## GaAlAs$_{2}$ (#1), neutral Al vacancy (site 1 of 3), relative to the pure elements, supercell of 24 atoms
PBEsol results
remark: doubtful
formation energy E$_{f}$: 3.58 eV

## NbWS$_{4}$ (#10)
GFN1-xTB (tight binding) results
remark: doubtful: it includes the strain energy of another functional's geometry
formation energy referenced to the R$\bar{3}$m phases of NbS$_{2}$ and WS$_{2}$: -45.66 meV/atom